rhombohedral BeTe5Zn4 (R3m), Bi substitutional on Zn (site 3 of 4), 1 out of 16
functional: DFT-r2SCAN
substitution energy: 3.04 eV

L12 Co3Ta (Pm-3m), Hf substitutional on Ta, 1 out of 8
functional: DFT-HSE06
substitution energy: -0.06 eV

FeSi-type AlPd, As substitutional on Al, 1 out of 16
functional: DFT-PBEsol
remark: doubtful
substitution energy: 1.11 eV

wurtzite InP (P6_3mc), Sb substitutional on P, 1 out of 18
functional: DFT-r2SCAN
substitution energy: 0.63 eV

triclinic AlGaMgSe2Te2 (P1), Sb substitutional on Se (site 1 of 2), 1 out of 10
functional: DFT-r2SCAN
substitution energy: 2.28 eV

Zr2BiAs (P63/mmc), Sb substituting for Bi, 1 in 8
functional: rev-vdW-DF2
remark: doubtful: it includes the strain energy of another functional's geometry
substitution energy: -0.65 eV

orthorhombic CuO3Sr2 (Immm), Ba substitutional on Sr, 1 out of 10
functional: DFT-r2SCAN
substitution energy: 0.58 eV

6R-S2Ta, Sb substitutional on S (site 1 of 4), 1 out of 16
functional: r2SCAN+rVV10
remark: doubtful: the cells may differ in a second way, such as a distortion that only some of them made, so their differences needn't come from the stated change
substitution energy: 2.34 eV

monoclinic ordered Ba0.25Ca0.75Al2 (Cm), Sn substitutional on Al (site 2 of 4), 1 out of 24
functional: r2SCAN+SOC
remark: doubtful: it includes the strain energy of another functional's geometry
substitution energy: -0.22 eV

monoclinic GaIn6 (C2/m), Mg substitutional on In (next to 2 Ga and 10 In), 1 out of 24
functional: PET-MAD-S 1.6 (machine-learned potential)
remark: doubtful: it relaxed to a cell whose proportions differ from the given one's by over 8%
substitution energy: -0.22 eV

Mg6ZnGa (I4/mmm), Li substituting for Ga, 1 in 5
functional: DFT-PBEsol
remark: doubtful
substitution energy: 0.05 eV

tetragonal AgIrSc2 (P4/mmm), Co substitutional on Ir, 1 out of 8
functional: DFT-r2SCAN
substitution energy: 2.05 eV

Ca2PdZn4Si3 (P-4m2), Sr substituting for Ca, 1 in 8
functional: DFT-PBEsol
substitution energy: 0.10 eV

cubic Ba2MgO6Ru (Fm-3m), Fe substitutional on Mg, 1 out of 4
functional: DFT-HSE06
remark: not the ground state; doubtful: the run may have ended in a false, metastable or unconverged electronic or spin state
substitution energy: -0.35 eV

cubic Al12Mo (Im-3), Nb substitutional on Mo, 1 out of 4
functional: DFT-HSE06
remark: doubtful
substitution energy: 0.45 eV

monoclinic C4O3Ti8 (C2/m), Ge substitutional on C (site 3 of 3), 1 out of 8
functional: DFT-r2SCAN
substitution energy: 4.23 eV